PtSb₄ (space group Ccce) was studied in PBEsol, where its volume equals 24.7 A^3/atom.